r²SCAN run on Ag3HfF7 (Cm, No. 8) finished: E_f = -2.50 eV/atom
rVV10 run on SnSe5 (C2/m, No. 12) finished: E_f = -0.06 eV/atom
HSE run on Al3B3N3Sb2P (P31m, No. 157) (remark: doubtful: it includes the strain energy of another functional's geometry) finished: E_f = -0.44 eV/atom
rVV10 run on LiTlCl4 (C2/m, No. 12) finished: E_f = -1.24 eV/atom
HSE run on SrCuBi (P4/nmm, No. 129) (remark: doubtful: it includes the strain energy of another functional's geometry) finished: E_f = -0.63 eV/atom
r2SCAN+rVV10 run on Pb2Sb2O4ICl (Amm2, No. 38) finished: E_f = -1.41 eV/atom
r²SCAN run on Be2GeSiAs4 (I-4, No. 82) finished: E_f = -0.27 eV/atom
optB88-vdW run on Tl2ZrBr6 (R-3, No. 148) finished: E_f = -1.64 eV/atom
GGA-PBEsol run on Ba2ZnBi2 (Cmc21, No. 36) finished: E_f = -0.73 eV/atom
SevenNet-l3i5 (machine-learned potential) run on In4GaAsSb4 (I-4m2, No. 119) finished: E_f = -0.14 eV/atom
SevenNet-l3i5 (machine-learned potential) run on TaWGe2Si2 (P4/mmm) finished: E_f = -0.15 eV/atom
revTPSS run on As2Se3 (Pnma) (remark: doubtful: it includes the strain energy of another functional's geometry) finished: E_f = -0.11 eV/atom; vs expt.: As2Se3 (rhomb): formation enthalpy -102.5 kJ/mol (298 K)
r²SCAN run on Ti5Ni6Al (Immm) finished: E_f = -0.43 eV/atom
HSE run on Ti2PdSi2 (P4/mbm, No. 127) finished: E_f = -0.88 eV/atom
GGA-PBEsol run on BaGa2Se4 (Cccm, No. 66) finished: E_f = -1.08 eV/atom
HSE run on CoPt3CuNi3 (C2, No. 5) (remark: doubtful: it includes the strain energy of another functional's geometry) finished: E_f = -0.28 eV/atom